Simulation summary

intermetallic Zr2PdAl (P4/mmm), (110) surface plane, 6.4 Å thick film / r2SCAN / WF: 3.9 eV
gold oxide (AuO) (P21/c), (110) surface plane, 14.0 Å thick film / LDA / WF: 6.6 eV